Computed values

According to PBEsol on HSE06 geometries, hafnium incorporated on the aluminum sublattice complexed with zirconium incorporated on the aluminum sublattice in aluminium nitride (charge -1, spin 1/2, about Cs symmetry, nucleus: Al with 4 N at 1.88 to 1.90 Å, 5.41 Å from the atom with the most spin, mean of 2 alike) has an e²qQ/h of ²⁷Al of 1.70 MHz and a spin-up minus spin-down electron count in the atom's Voronoi cell of 0.002 electrons.